When Lu6Zn4CdSi in Cmmm (on the lattice of Sc6Zn4CdSi) is calculated with DFT-PBEsol, the bulk modulus B$_0$ is 119 GPa.

When AgCrTi$_2$ in No. 123 is calculated with MACE-MPA-0 (machine-learned potential) (remark: doubtful: it relaxed to a cell whose proportions differ from the given one's by over 8%), the bulk modulus B$_0$ is 109 GPa.

We ran EAM (force field) on Al$_3$Ti$_2$ in No. 139 (remark: doubtful: it relaxed to a cell whose proportions differ from the given one's by over 8%) and found that its bulk modulus B$_0$ is 55 GPa.

When LaNa$_2$O$_4$Y in No. 10 is calculated with DFT-PBEsol, the bulk modulus B$_0$ is 78 GPa.